First-principles data

Formula & Space group & Method & Remark & Energy of mixing from Li2AgF5 and Li2AuF5 in the Cmcm structure [meV/atom] \\
\hline
Li4AgAuF10 & Amm2 & r2SCAN+SOC & doubtful: it includes the strain energy of another functional's geometry & 0.704 \\